First-principles data

crystal; system; method; remark; result
a-GaZnO (Ga:Zn = 1:5); "Zn atom (bonded to 4 O; 3.49 Å from the defect) at interstitial H (charge +1; as a hydroxyl; nearest metals Zn at 2.4 Å, Zn at 2.6 Å, Zn at 3.1 Å, Ga at 3.1 Å and Zn at 3.1 Å)"; LAK on r2SCAN geometries; "such values missed their lab check; a learned potential made the glass"; ⁶⁷Zn C_Q 40.7 MHz
a-GaZnO (Ga:Zn = 1:2); "Zn atom (bonded to 4 O; 2.29 Å from the defect) at interstitial H (charge +1; as a hydroxyl; nearest metals Zn at 2.3 Å, Zn at 2.4 Å, Ga at 2.5 Å, Zn at 2.8 Å and Zn at 3.0 Å)"; LAK on r2SCAN geometries; "such values missed their lab check; a learned potential made the glass"; ⁶⁷Zn C_Q -18.3 MHz
a-InZnO (In:Zn = 1:5); Zn atom (bonded to 5 O at 1.94 to 2.21 Å), defect-free quenched configuration #4; DFT-r2SCAN; "such values missed their lab check; a learned potential made the glass"; "⁶⁷Zn C_Q -18.4 MHz; asymmetry parameter of the nuclear quadrupole interaction 0.40"